Calculated properties

At the r2SCAN meta-GGA level, Ba3Ge4P6 [P21/m] shows a theoretical density of 4.43 g/cc, an E_compound − E_competing phases of 13 meV/atom and a cohesive energy of the solid of 3.93 eV per atom.
At the r2SCAN meta-GGA level, Mg2GaSbO6 [R3] shows a theoretical density of 5.30 g/cc, an E_compound − E_competing phases of -1 meV/atom and a cohesive energy of the solid of 4.90 eV per atom.
According to r2SCAN meta-GGA, orthorhombic CsCaI3 has a theoretical density of 4.09 g/cc, an E_compound − E_competing phases of -15 meV/atom and a cohesive energy of the solid of 3.17 eV per atom. As measured, it has a density of 4.1 g/cm³ (single crystal).
According to r2SCAN meta-GGA, BaCo2(AsO4)2 [R-3] has a theoretical density of 5.21 g/cc, an E_compound − E_competing phases of 2 meV/atom and a cohesive energy of the solid of 4.78 eV per atom.